Calculated properties

Formula  Case  Method  Remark  Result
α-quartz SiO₂(0001) with 9.7 geminal silanol groups/nm², dosed with 5.6 HCl/nm²  one impact of a neutral 25 eV Ar atom, incidence normal to the surface, impact site 0.1 Å from the uppermost Si atom, passing 1.22 Å from Cl sitting 0.6 Å above the top and 0.10 Å from Si sitting 1.1 Å below the top, target at 0 K, depths relative to the host's topmost atom, positive down  r2SCAN molecular dynamics  one trajectory, not a mean  projectile nearest-neighbour distance after 1.2 fs 3.68 Å; projectile nearest-neighbour distance after 7.1 fs 3.07 Å; projectile nearest-neighbour distance after 13 fs 2.50 Å; projectile nearest-neighbour distance after 19 fs 2.03 Å; projectile nearest-neighbour distance after 24.1 fs 1.87 Å; projectile nearest-neighbour distance after 26.9 fs 1.92 Å
m-HfO₂(1̄11) fluorinated to 18.3 F atoms/nm²  one impact of a neutral 25 eV Kr atom, θ = 0°, impact point 0.1 Å from the uppermost Hf atom, impact parameter 0.54 Å to an F at +1.8 Å and 0.10 Å to an Hf at 0 Å relative to the top, T_s = 0 K, depth positive below the highest host atom, negative above  r2SCAN molecular dynamics  one trajectory, not a mean  projectile nearest-neighbour distance after 1.3 fs 3.35 Å; projectile nearest-neighbour distance after 9.8 fs 2.71 Å; projectile nearest-neighbour distance after 18.4 fs 2.12 Å; projectile nearest-neighbour distance after 29.1 fs 1.79 Å; projectile nearest-neighbour distance after 41.1 fs 2.37 Å; projectile nearest-neighbour distance after 56.6 fs 2.13 Å
Br-terminated Si(100)-(2×1) (one Br per dimer atom)  one impact of a neutral 25 eV Kr atom, θ = 0°, impact point 0.1 Å from the uppermost Si atom, impact parameter 0.77 Å to an Br at +2.1 Å and 0.10 Å to an Si at 0 Å relative to the top, T_s = 0 K, depth positive below the highest host atom, negative above  r2SCAN molecular dynamics  one trajectory, not a mean  projectile nearest-neighbour distance after 59.9 fs 2.66 Å; projectile nearest-neighbour distance after 90.3 fs 2.54 Å; projectile nearest-neighbour distance after 215 fs 3.31 Å; projectile nearest-neighbour distance after 340.5 fs 3.86 Å; projectile nearest-neighbour distance after 424.5 fs 3.59 Å; projectile nearest-neighbour distance after 550.5 fs 3.79 Å